Simulation summary

compound  system  theory  remark  activation enthalpy at 298 K (from separated reactants, singlet path) [kJ/mol]
gas-phase reaction HfCp2Cl2 + cyclo[CH2SiH2CH2SiH2] → Hf(CH2SiH2CH2SiH2Cl)Cp2Cl  second reactant: a molecular model of a carbosilane ring of two Si; surface modeled: a low-k organosilicate  PBE0-D3(BJ)//ωB97X-D3(BJ)  not checked against measurements; another of the model's groups binds in the highest saddle, which may lie too low  120.4